CaF2(110) (Fm-3m) covered by ScS(100) (Fm-3m) | r²SCAN+rVV10 (remark: this method failed a lab check: work of separation) | work of separation per unit area: 0.884 J m-2
Im-3m Nb(100) on Pm-3m LaAlO3(100), fit 2 | r²SCAN+rVV10 (remark: this method failed a lab check: work of separation) | work of separation per unit area: 2.21 J m-2
Al2O3(01-12) (R-3c) covered by Be2C(111) (Fm-3m) | r²SCAN+rVV10 | work of separation per unit area: 1.63 J m-2 | shortest interfacial contact distance: 1.63 Å | interface dipole barrier: 0.157 eV
Sr3BiN(110) (Pm-3m) covered by BaAg2(112) (Imma), lattice match 2 | r²SCAN+rVV10 (remark: this method failed a lab check: work of separation) | work of separation per unit area: 1.12 J m-2